First-principles data

## Sr$_{2}$ZnSn$_{2}$OS$_{6}$ (P-42$_{1}$m)
HSEsol results
formation enthalpy: -1.4 eV per atom